Simulation summary

| Crystal | Case | Method | Remark | Net Bader charge per area of the lower Ir [e/nm²] | Net Bader charge per area of the TaN [e/nm²] | Net Bader charge per area of the upper Ir [e/nm²] |
|---|---|---|---|---|---|---|
| N-terminated rock-salt TaN(111) barrier layer of 7 atomic planes between fcc Ir(111) leads | listed from the bottom up, matched at 4:3:4 surface cells, strained by up to 0.7%, each crystal's close-packed rows turned from the last one's by 30° then 30°, the two leads aligned | r2SCAN | an idealized interface; a layer is distorted or partly rebuilt | -5.6 | 11.3 | -5.6 |